Computed values

Compound  System  Functional  Mean Cu–O=C bond length [Å]  Average Cu–O distance to the coordinated water molecules [Å]  Number of hydrogen bonds donated to outer-sphere water molecules  n$_{HB}$ accepted from outer-shell waters
[Cu(C$_5$H$_7$O$_2$)$_2$(H$_2$O)]⁰(aq)  square pyramidal, doublet, ligand bound by 4 carbonyl O; ligand, in any protonation state: acetylacetonate  B3LYP-D4/C-PCM with 12 explicit outer waters  1.963  2.317  2  5